Calculated properties

B4Al3NP6 in R3m was studied in HISS, where its calculated energy gap equals 0.80 eV.
Within WC, Ti6MoWCo4 in I4/mmm is found to have a calculated energy gap of 0.00 eV.
Within LDA, ordered Ge0.5Si0.5C in R3m is found to have a calculated energy gap of 1.39 eV.
AuSbAs2 in I-42d was studied in HSE06, where its calculated energy gap equals 0.00 eV.